Nb2Pt9Al (P4/mmm) by r²SCAN → near-Fermi-level density of states (DOS, window half-width ≈ 0.4 eV) 0.694 states/eV per atom
Pt4SSe5Te2 (P3m1), substitutional chlorine on the selenium site (site 1 of 5), 1/15 substitution by r²SCAN+SOC → near-Fermi-level density of states (DOS, window half-width ≈ 0.4 eV) 0.318 states/eV per atom
cubic perovskite BaMoO3 (Pm-3m) by OFR2 → near-Fermi-level density of states (DOS, window half-width ≈ 0.4 eV) 0.391 states/eV per atom
Ba2ScPd4Sn3 (P-4m2), neutral palladium vacancy defect (site 3 of 3), cell size N_atoms = 30 by HSE06 → near-Fermi-level density of states (DOS, window half-width ≈ 0.4 eV) 0.504 states/eV per atom
Nb2Pt3S8Se2 (P-3m1) by HISS → near-Fermi-level density of states (DOS, window half-width ≈ 0.4 eV) 0.230 states/eV per atom
Sn4S4Se3Te (Pm), neutral Li interstitial, 24-atom cell by rVV10 → near-Fermi-level density of states (DOS, window half-width ≈ 0.4 eV) 0.243 states/eV per atom
Si6C5Ge (Pm), neutral carbon vacancy defect (site 4 of 5), cell size N_atoms = 24 by LDA → near-Fermi-level density of states (DOS, window half-width ≈ 0.4 eV) 0.119 states/eV per atom
Sn4Ge3Si3 (Cm), substitutional lead on the germanium site (site 1 of 3), 1/9 substitution by optPBE-vdW → near-Fermi-level density of states (DOS, window half-width ≈ 0.4 eV) 0.147 states/eV per atom
Ta4N5 (I4/m), substitutional antimony on the tantalum site, dopant: Sb, 25% by r²SCAN-L → near-Fermi-level density of states (DOS, window half-width ≈ 0.4 eV) 0.249 states/eV per atom
La3Rh2PtSn3 (P31m), neutral tin-on-rhodium antisite, cell size N_atoms = 27 by r²SCAN → near-Fermi-level density of states (DOS, window half-width ≈ 0.4 eV) 0.349 states/eV per atom
Ta7Cu6 (R-3m), substitutional hafnium on the tantalum site (12-fold site), 1/28 substitution by PBEsol → near-Fermi-level density of states (DOS, window half-width ≈ 0.4 eV) 0.770 states/eV per atom
B2 CoGa (Pm-3m), substitutional iron on the gallium site, 1/16 substitution by BEEF-vdW → near-Fermi-level density of states (DOS, window half-width ≈ 0.4 eV) 0.566 states/eV per atom, DOS spin polarization near E_F 12.29 %, total spin moment per cell 7.492 μ_B, highest spin magnetic moment among all atomic sites 2.832 μ_B
Y3CuGa2Al3 (P31m) by r²SCAN → near-Fermi-level density of states (DOS, window half-width ≈ 0.4 eV) 0.380 states/eV per atom
Ca2Pd3Ag (R-3m), substitutional yttrium on the calcium site, dopant: Y, 12.5% by r²SCAN → near-Fermi-level density of states (DOS, window half-width ≈ 0.4 eV) 0.391 states/eV per atom
In3Se2S2 (R3m), substitutional nitrogen on the sulfur site (site 1 of 2), 1/8 substitution by LDA → near-Fermi-level density of states (DOS, window half-width ≈ 0.4 eV) 0.246 states/eV per atom
sudovikovite (platinum diselenide), substitutional silicon on the selenium site, 1/18 substitution by PBEsol → near-Fermi-level density of states (DOS, window half-width ≈ 0.4 eV) 0.240 states/eV per atom
CrAg8 (I4/mmm) by LDA → near-Fermi-level density of states (DOS, window half-width ≈ 0.4 eV) 0.317 states/eV per atom, highest spin magnetic moment among all atomic sites 4.111 μ_B
CsCl-type nickel monoaluminide, substitutional silver on the aluminum site, 1/16 substitution by HSE06 → near-Fermi-level density of states (DOS, window half-width ≈ 0.4 eV) 0.308 states/eV per atom
Ba2InGa7 (P-4m2), neutral oxygen interstitial, cell size N_atoms = 30 by PBEsol → near-Fermi-level density of states (DOS, window half-width ≈ 0.4 eV) 0.268 states/eV per atom
Cu6Zn6In (C2/m), neutral Zn vacancy (site 1 of 3), 26-atom cell by HISS → near-Fermi-level density of states (DOS, window half-width ≈ 0.4 eV) 0.210 states/eV per atom
Ni5Al2Ge (C2/m), substitutional zinc on the aluminum site, 1/8 substitution by PBEsol (remark: doubtful: the average over energy may be far from the value at the Fermi level itself, and can even change the other way) → near-Fermi-level density of states (DOS, window half-width ≈ 0.4 eV) 0.588 states/eV per atom
Zr2TiIn (P4/mmm), neutral zirconium vacancy defect, cell size N_atoms = 32 by HSE06 → near-Fermi-level density of states (DOS, window half-width ≈ 0.4 eV) 0.858 states/eV per atom
A15 Cr3Rh, substitutional ruthenium on the rhodium site, 1/8 substitution by GAM → near-Fermi-level density of states (DOS, window half-width ≈ 0.4 eV) 1.465 states/eV per atom
Sn2Si3C2Ge3 (I-4m2), substitutional indium on the silicon site (next to 4 C), 1/15 substitution by PBEsol → near-Fermi-level density of states (DOS, window half-width ≈ 0.4 eV) 0.111 states/eV per atom